Relaxed structures from a DFT study of these cases, among others:
- the reaction 1/2 H2(g) → H(surface) on initially bare 4H-SiC(11-20), after adsorbing 1.9 H per nm²
- the reaction H(g) → H(surface) on initially bare 4H-SiC(11-20), after adsorbing 1.9 H per nm²
- the removal of one surface atom as SiH(g) on initially bare 4H-SiC(11-20), after adsorbing 1.9 H per nm²
- the removal of one surface atom as Si(g) on bare 4H-SiC(11-20)
- the reaction 1/2 H2(g) → H(surface) on initially bare 4H-SiC(11-20), after adsorbing 3.7 H per nm²
- the reaction H(g) → H(surface) on initially bare 4H-SiC(11-20), after adsorbing 3.7 H per nm²
- the removal of one surface atom as SiH(g) on initially bare 4H-SiC(11-20), after adsorbing 3.7 H per nm²
- the reaction 1/2 H2(g) → H(surface) on initially bare 4H-SiC(11-20), after adsorbing 7.5 H per nm²

They can include metastable forms and reference structures, such as a clean host or a free molecule. Learned potentials proposed many of the starting structures, and made any amorphous part.

The surface at one coverage (C56H32Si56), relaxed in r2SCAN+rVV10 with the first 48 atoms held:
144
Lattice="10.6518 0 0 0 10.0683 0 0 0 29" pbc="T T F"
C 5.323 3.176 2
C 10.648 3.176 2
C 0.009 8.21 2
C 5.334 8.21 2
C 3.58 0.685 2.093
C 8.906 0.686 2.093
C 1.751 5.72 2.093
C 7.077 5.72 2.093
Si 0.177 4.915 2.233
Si 5.503 4.915 2.233
Si 5.154 9.95 2.233
Si 10.48 9.95 2.233
Si 3.742 2.418 2.278
Si 9.068 2.418 2.278
Si 1.589 7.452 2.278
Si 6.915 7.453 2.278
Si 2.654 0.008 3.533
Si 7.98 0.009 3.532
C 0.896 0.635 3.545
C 6.222 0.635 3.545
Si 0.884 2.519 3.497
Si 6.21 2.519 3.497
Si 2.677 5.043 3.533
Si 8.003 5.043 3.533
C 4.435 5.669 3.545
C 9.761 5.669 3.545
Si 4.447 7.553 3.497
Si 9.773 7.553 3.497
C 2.646 3.164 3.559
C 7.971 3.164 3.558
C 2.685 8.198 3.559
C 8.011 8.198 3.559
C 3.536 0.614 5.109
C 8.862 0.615 5.109
Si 3.553 2.506 5.117
Si 8.879 2.507 5.117
C 0.009 3.133 5.095
C 5.335 3.133 5.095
Si 0.018 5.021 5.114
Si 5.344 5.021 5.114
C 1.795 5.648 5.109
C 7.121 5.649 5.109
Si 1.778 7.54 5.117
Si 7.104 7.542 5.118
C 5.322 8.167 5.095
C 10.648 8.167 5.095
Si 5.313 10.055 5.114
Si 10.639 10.055 5.114
C 0.887 0.613 6.636
C 6.213 0.613 6.636
Si 0.889 2.509 6.637
Si 6.215 2.51 6.637
C 2.664 3.14 6.637
C 7.99 3.14 6.637
Si 2.669 5.028 6.646
Si 7.995 5.028 6.646
C 4.446 5.649 6.645
C 9.772 5.65 6.645
Si 4.443 7.542 6.643
Si 9.769 7.542 6.642
Si 2.663 10.06 6.643
Si 7.989 10.061 6.643
C 2.666 8.175 6.651
C 7.992 8.175 6.651
C 3.558 0.614 8.183
C 8.884 0.614 8.183
Si 3.564 2.508 8.165
Si 8.89 2.508 8.165
C 0.003 3.141 8.181
C 5.329 3.141 8.181
Si 0.011 5.022 8.186
Si 5.337 5.022 8.186
C 1.785 5.654 8.187
C 7.111 5.654 8.187
Si 1.773 7.54 8.189
Si 7.098 7.54 8.189
C 5.32 8.165 8.199
C 10.646 8.165 8.199
Si 5.322 10.049 8.169
Si 10.648 10.049 8.169
C 2.639 3.168 9.635
C 7.965 3.168 9.635
C 0.923 0.639 9.65
C 6.248 0.64 9.65
Si 0.908 2.505 9.706
Si 6.233 2.504 9.705
Si 2.679 5.029 9.719
Si 8.005 5.029 9.719
C 4.456 5.626 9.739
C 9.782 5.626 9.739
Si 4.431 7.524 9.744
Si 9.757 7.524 9.744
C 2.66 8.168 9.736
C 7.986 8.169 9.736
Si 2.659 10.041 9.696
Si 7.985 10.041 9.696
H 0.392 0.319 10.546
H 5.719 0.319 10.546
H 3.118 2.79 10.541
H 8.443 2.79 10.541
H 3.334 0.462 10.944
H 8.66 0.462 10.944
C 1.778 5.659 11.243
C 7.103 5.659 11.243
C 0.21 3.105 11.338
C 5.536 3.105 11.339
Si 0.036 4.972 11.264
Si 5.362 4.972 11.264
Si 1.775 7.535 11.275
Si 7.101 7.535 11.275
C 5.303 8.046 11.321
C 10.629 8.045 11.321
H 4.559 2.648 11.529
H 9.884 2.648 11.527
H 5.136 9.094 11.557
H 10.46 9.092 11.559
H 2.311 5.288 12.128
H 7.637 5.288 12.128
H 10.172 7.491 12.149
H 4.846 7.494 12.15
H 4.63 5.388 12.494
H 9.955 5.389 12.494
H 2.484 8.038 12.488
H 7.81 8.039 12.488
H 1.352 0.216 12.65
H 6.69 0.214 12.659
H 2.638 2.86 12.709
H 7.967 2.861 12.705
Si 1.173 2.645 12.883
Si 6.502 2.645 12.882
H 5.167 0.652 13.436
H 10.486 0.654 13.439
C 0.908 0.873 13.405
C 6.24 0.873 13.408
H 0.754 3.552 13.989
H 6.083 3.552 13.988
Si 1.673 0.416 15.049
H 3.138 0.669 15.003
H 8.459 0.699 15.026
Si 6.997 0.427 15.059
H 1.456 9.047 15.356
H 6.802 9.056 15.366
H 1.092 1.232 16.143
H 6.393 1.237 16.145
